Calculations on Co2NiAl in I4/mmm with GGA-PBEsol yield a net magnetic moment μ of 0.69 μ_B/atom.

Calculations on LaFeTe3 in Pm-3m with GGA-PBE yield a net magnetic moment μ of 0.56 μ_B/atom.

Calculations on CoAu2Cu in C2/m with RPBE yield a net magnetic moment μ of 0.46 μ_B/atom.

With WC, we obtain for CoCu2 in I4/mmm (+1% (110) biaxial strain) a net magnetic moment μ of 0.53 μ_B/atom.